First-principles data

GaB4As5 (R3m) | rev-vdW-DF2 | crystal density 5.213 g/cm^3 | average nearest-neighbor distance 2.111 Å | lattice constant a 3.508 Å | c lattice constant 43.73 Å | average distance from the Ga site to its first coordination shell 2.315 Å